{"compound": "amorphous SiO2 with 4.1 OH per nm²", "system": "reaction [C2H3O2]* + HfCpCl3 → Cl* + [C2H3O2]Hf(C5H5)Cl2 (HfCpCl3 = trichloro(cyclopentadienyl)hafnium) at a full inhibitor layer of acetic acid (bound by AcOH + OH* → C2H3O2* + H2O; 3.4 per nm²), less one molecule per cell,, 1.45 nm² cell, gas at 10 Pa", "method": "transition-state theory on ωB97M-V//r2SCAN+rVV10", "remark": "not checked against measurements; an unconfirmed saddle; one patch of a glass that a learned potential made; the slab has a lower form; with estimated vibrations", "base-10 logarithm of the per-site net rate in s⁻¹ at 150 °C, assuming no competing reactions": -0.7, "base-10 logarithm of the per-site net rate in s⁻¹ at 250 °C, assuming no competing reactions": -0.7, "base-10 logarithm of the per-site net rate in s⁻¹ at 350 °C, assuming no competing reactions": -0.7}
{"compound": "a-Si₃N₄ slab terminated by NH₂ (4.3 nm⁻²) and NH (4.3 nm⁻²)", "system": "reaction [CHO2]* + Hf(NMe2)4 → NMe2* + [CHO2]Hf(NMe2)3 (Hf(NMe2)4 = tetrakis(dimethylamido)hafnium) at a full inhibitor layer of HCOOH (bound by HCOOH + NH2* → CHO2* + NH3; 4.3 per nm²), less one molecule per cell,, 1.16 nm² cell, gas at 10 Pa", "method": "transition-state theory on optB88-vdW//r2SCAN+rVV10", "remark": "not checked against measurements; an unconfirmed saddle; its edge-sharing tetrahedra may be unusually reactive; one patch of a glass that a learned potential made; the slab has a lower form; with estimated vibrations", "base-10 logarithm of the per-site net rate in s⁻¹ at 150 °C, assuming no competing reactions": -3.4, "base-10 logarithm of the per-site net rate in s⁻¹ at 250 °C, assuming no competing reactions": -3.8, "base-10 logarithm of the per-site net rate in s⁻¹ at 350 °C, assuming no competing reactions": -4.1}
{"compound": "unpassivated a-Al₂O₃ slab without adsorbates", "system": "reaction HfCl4 → HfCl3* + Cl*, 1.11 nm² cell, gas at 10 Pa", "method": "transition-state theory on optB88-vdW//r2SCAN+rVV10", "remark": "r2SCAN+rVV10 missed its lab check on sticking probabilities; one patch of a glass that a learned potential made; the product can fall back, so it assumes a further step that takes 1 s", "base-10 logarithm of the per-site net rate in s⁻¹ at 150 °C, assuming no competing reactions": 2.1, "base-10 logarithm of the per-site net rate in s⁻¹ at 250 °C, assuming no competing reactions": 1.7, "base-10 logarithm of the per-site net rate in s⁻¹ at 350 °C, assuming no competing reactions": 1.5, "base-10 logarithm of the per-site net rate in s⁻¹ at 450 °C, assuming no competing reactions": 1.3}
{"compound": "clean Ru(0001)", "system": "reaction HfCp(NMe2)3 → Hf(C5H5)(NMe2)2* + NMe2* (HfCp(NMe2)3 = (cyclopentadienyl)tris(dimethylamido)hafnium) at a full inhibitor layer of thiophene (bound by thiophene → C4H4S*; 2.5 per nm²), 1.57 nm² cell, gas at 10 Pa", "method": "transition-state theory on optB88-vdW//r2SCAN+rVV10", "remark": "not checked against measurements; the product can fall back, so it assumes a further step that takes 1 s; with estimated vibrations", "base-10 logarithm of the per-site net rate in s⁻¹ at 150 °C, assuming no competing reactions": -27.1, "base-10 logarithm of the per-site net rate in s⁻¹ at 250 °C, assuming no competing reactions": -25.8, "base-10 logarithm of the per-site net rate in s⁻¹ at 350 °C, assuming no competing reactions": -24.9}
{"compound": "clean W(110)", "system": "reaction Zr(NMe2)4 → C8H23N4Zr* + H* (by C-H scission; Zr(NMe2)4 = tetrakis(dimethylamido)zirconium) at a full inhibitor layer of acetylacetone (enol) (bound by Hacac → C5H7O2* + ½ H2; 2.7 per nm²), less one molecule per cell,, 1.48 nm² cell, gas at 10 Pa", "method": "transition-state theory on rev-vdW-DF2//r2SCAN+rVV10", "remark": "not checked against measurements; assumes that the H is carried off; with estimated vibrations", "base-10 logarithm of the per-site net rate in s⁻¹ at 150 °C, assuming no competing reactions": -2.0, "base-10 logarithm of the per-site net rate in s⁻¹ at 250 °C, assuming no competing reactions": -3.0, "base-10 logarithm of the per-site net rate in s⁻¹ at 350 °C, assuming no competing reactions": -3.6}
{"compound": "TiN(111) ending in a complete oxygen layer at the would-be nitrogen sites, with every third O atom bonded to H", "system": "reaction O-H* + MoO2Cl2 → O-MoO2Cl* + HCl, 0.93 nm² cell, gas at 10 Pa", "method": "transition-state theory on optB88-vdW//r2SCAN+rVV10", "remark": "r2SCAN+rVV10 missed its lab check on sticking probabilities; crowded by its periodic images; the adsorbed molecule is an ion; the path was followed in a higher electronic state", "base-10 logarithm of the per-site net rate in s⁻¹ at 150 °C, assuming no competing reactions": 3.4, "base-10 logarithm of the per-site net rate in s⁻¹ at 250 °C, assuming no competing reactions": 3.0, "base-10 logarithm of the per-site net rate in s⁻¹ at 350 °C, assuming no competing reactions": 2.4, "base-10 logarithm of the per-site net rate in s⁻¹ at 450 °C, assuming no competing reactions": 2.0}
{"compound": "clean Cu(111)", "system": "reaction [C2H5S]* + Hf(NMe2)4 → NMe2* + [C2H5S]Hf(NMe2)3 (Hf(NMe2)4 = tetrakis(dimethylamido)hafnium) at a full inhibitor layer of ethanethiol (bound by EtSH → C2H5S* + ½ H2; 6.1 per nm²), 1.48 nm² cell, gas at 10 Pa", "method": "transition-state theory on rev-vdW-DF2//r2SCAN+rVV10", "remark": "not checked against measurements; a higher saddle may lie on the way; a surface atom is drawn up, over an unknown barrier; an inhibitor lifts off the surface, over an unknown barrier; from a constrained structure, not a true saddle; includes a rearrangement of the surface; the top may be a constrained point on the way into the layer; with estimated vibrations", "base-10 logarithm of the per-site net rate in s⁻¹ at 150 °C, assuming no competing reactions": -33.5, "base-10 logarithm of the per-site net rate in s⁻¹ at 250 °C, assuming no competing reactions": -28.1, "base-10 logarithm of the per-site net rate in s⁻¹ at 350 °C, assuming no competing reactions": -24.5}
{"compound": "amorphous HfO2 with 6.7 OH per nm²", "system": "reaction O-H* + HfCp(NMe2)3 → O-Hf(C5H5)(NMe2)2* + HNMe2 (HfCp(NMe2)3 = (cyclopentadienyl)tris(dimethylamido)hafnium) at a full inhibitor layer of pyrrole (bound by pyrrole + OH* → C4H4N* + H2O; 3.3 per nm²), 1.19 nm² cell, gas at 10 Pa", "method": "transition-state theory on optB88-vdW//r2SCAN+rVV10", "remark": "not checked against measurements; a surface atom is drawn up, over an unknown barrier; one patch of a glass that a learned potential made; other bonds change too; with estimated vibrations", "base-10 logarithm of the per-site net rate in s⁻¹ at 150 °C, assuming no competing reactions": -11.6, "base-10 logarithm of the per-site net rate in s⁻¹ at 250 °C, assuming no competing reactions": -10.7, "base-10 logarithm of the per-site net rate in s⁻¹ at 350 °C, assuming no competing reactions": -10.2}
{"compound": "Si(100)-2×1:H, with a single H on every dimer atom", "system": "reaction AsH3 → AsH2* + H* (opening one of the surface's Si-Si bonds), 1.18 nm² cell, gas at 10 Pa", "method": "transition-state theory on r2SCAN+rVV10", "remark": "this method missed its lab check on sticking probabilities", "base-10 logarithm of the per-site net rate in s⁻¹ at 150 °C, assuming no competing reactions": -18.1, "base-10 logarithm of the per-site net rate in s⁻¹ at 250 °C, assuming no competing reactions": -14.4, "base-10 logarithm of the per-site net rate in s⁻¹ at 350 °C, assuming no competing reactions": -11.8, "base-10 logarithm of the per-site net rate in s⁻¹ at 450 °C, assuming no competing reactions": -10.0}
{"compound": "amorphous TiO₂ with 4.1×10¹⁴ OH/cm²", "system": "reaction OH* + Hacac → acac* + H2O (Hacac = acetylacetone (enol)), 1.46 nm² cell, gas at 10 Pa", "method": "transition-state theory on ωB97M-V//r2SCAN+rVV10", "remark": "r2SCAN+rVV10 missed its lab check on sticking probabilities; one patch of a glass that a learned potential made; with estimated vibrations", "base-10 logarithm of the per-site net rate in s⁻¹ at 150 °C, assuming no competing reactions": 2.1, "base-10 logarithm of the per-site net rate in s⁻¹ at 250 °C, assuming no competing reactions": 2.2, "base-10 logarithm of the per-site net rate in s⁻¹ at 350 °C, assuming no competing reactions": 2.1, "base-10 logarithm of the per-site net rate in s⁻¹ at 450 °C, assuming no competing reactions": 2.1}
{"compound": "clean Mo(110)", "system": "reaction SiMe3(OMe) → SiMe3* + OMe* (SiMe3(OMe) = methoxytrimethylsilane), 1.12 nm² cell, gas at 10 Pa", "method": "transition-state theory on optB88-vdW//r2SCAN+rVV10", "remark": "r2SCAN+rVV10 missed its lab check on sticking probabilities; the product can fall back, so it assumes a further step that takes 1 s", "base-10 logarithm of the per-site net rate in s⁻¹ at 150 °C, assuming no competing reactions": 1.4, "base-10 logarithm of the per-site net rate in s⁻¹ at 250 °C, assuming no competing reactions": 0.5, "base-10 logarithm of the per-site net rate in s⁻¹ at 350 °C, assuming no competing reactions": -0.3, "base-10 logarithm of the per-site net rate in s⁻¹ at 450 °C, assuming no competing reactions": -2.0}